Computed values

| Formula | Space group | Case | Functional | Magnetic moment per atom [μB/atom] |
|---|---|---|---|---|
| SrNi2ZnF8 | Cmmm | (100) surface, film 10.2 angstroms in thickness | HSE06 | 0.33 |
| In2MnZr2Se6 | C2/m | (110) surface, 10.9 Å film | r2SCAN | 0.45 |
| MgLa2MnO6 | R-3 | - | HISS | 0.30 |
| DyAgSi | P-62m | - | r2SCAN | 1.63 |